Simulation summary

Calculations on an O atom (neighbours Zn at 2.00 Å (which has 5 O), Zn at 2.03 Å (4 O), In at 2.07 Å (4 O), In at 2.30 Å (4 O); 3.05 Å from the defect) at an O vacancy holding one H (charge 0; as H on metal; the missing O was bonded to 2 In and 1 Ga; nearest metals Ga at 1.7 Å, In at 2.3 Å, In at 3.3 Å, Ga at 3.5 Å and Zn at 3.7 Å) in amorphous InGaZnO4 (cooled at 270 K/ps) with r²SCAN (remark: not checked against measurements; a learned potential made the glass; this form is never the stable one in HSE06) yield a ¹⁷O isotropic hyperfine coupling constant of -57.5 MHz, a ¹⁷O hyperfine principal value (smallest in magnitude) of -44.5 MHz, an intermediate-magnitude principal component of the oxygen-17 hyperfine interaction of -44.6 MHz and a largest-magnitude principal value of the ¹⁷O hyperfine tensor of -83.4 MHz.